Computed values

tetragonal Al2Ga3N8Sc3 (P-4, No. 81) by TASK -> computed max. energy gap near EF 3.948 eV, computed HOMO-LUMO gap 3.948 eV
Ti3Sn, (110) film, about 10 Å thick, with Pb for the outermost Sn by PBEsol+DMFT -> largest long-lived d-shell local moment in the paramagnetic state 0.731 μ_B, instantaneous d-shell moment (maximum over sites) 1.802 μ_B, quasi-particle mass in units of the bare band mass 1.462
tetragonal Au4Ti (100) (I4/m, No. 87), d_slab = 6.5 Å by r2SCAN -> E_vac − EF 5.04 eV
trigonal Au4Ca3In2Zn2 (P-3m1, No. 164), neutral antisite gold on the indium sublattice, simulation box of 33 atoms by PBEsol -> average outward movement of the atoms coordinating the defect site 0.046 Å, greatest distance moved by any host atom 0.086 Å
Au3Ag2In2 (C2/m), (100) surface, 17.7 Å film by r2SCAN -> DOS within ~0.2 eV of EF 0.306 states/eV per atom
monoclinic PtS9SeSn4 (Cm, No. 8), 2D form, 2-layer by LDA (remark: doubtful) -> ionisation energy 6.63 eV
tetragonal Pd8V (I4/mmm, No. 139), gold replacing palladium (next to 10 Pd and 2 V), 1 of 24 replaced by r2SCAN+SOC -> DOS within ~0.4 eV of EF 0.973 states/eV per atom
hexagonal Al2CaPd4Y (11-20) (P-6m2, No. 187), d_slab = 4.3 Å by PBEsol (remark: doubtful) -> DOS within ~0.2 eV of EF 0.591 states/eV per atom